Computed values

According to HSE06, the (001) facet of galena (PbS) [Fm3̄m, no. 225] (d_slab = 14.9 Å) has a theoretical band gap of 1.37 eV. In the lab, bulk PbS (NaCl type, Fm-3m) shows a band gap of 0.42 eV (300 K, direct).
At the PBEsol level, the (11-20) surface of Fe2SeTe [P-6m2] (3.9 Å film) shows a γ_surf of 0.49 J/m2.
At the LDA level, a 2D sheet of α-SnO [P4/nmm, no. 129] (2-layer slab) shows a VBM depth below vacuum of 4.77 eV. In experiments on SnO (P4/nmm), the ionisation energy is 4.65 eV (film, p-type, measured in air, photoelectron spectroscopy in air).
According to PBEsol, monoclinic ordered TiGe₀.₅Si₁.₅(100) surface [C2, no. 5] (d_slab = 6.3 Å) has a D(E) averaged from about 0.2 eV below to about 0.2 eV above E_F of 0.647 states/eV per atom.